r2SCAN predicts that a titanium vacancy paired with a substitutional niobium dopant in hcp Ti (minimum-energy geometry along the jump path) (remark: a rival form or path lies close; the same calculation in PBEsol missed its lab check) has an algebraically smallest eigenvalue of Pij, the elastic dipole tensor (positive if the crystal expands) of -5.1 eV, an intermediate eigenvalue of the elastic dipole tensor (positive for lattice expansion) of -4.2 eV and a largest principal value of the elastic dipole tensor (positive for lattice expansion) of -3.1 eV.

DD-r2SCAN predicts that N on C's site next to Ti on Si's site in 4H-SiC (P63mc) (in its lowest form at each charge) (remark: not checked against measurements) has a lowest principal elastic dipole moment at charge +1 and EF = Ev (positive sign: defect expands the lattice) of -4.5 eV, a middle of the three eigenvalues of the elastic dipole P, charge state q = +1, Fermi level pinned at the VBM, P > 0 for expansion of 4.2 eV and a largest elastic dipole eigenvalue at charge +1, Fermi energy at the valence-band maximum (positive if the lattice expands) of 10.1 eV.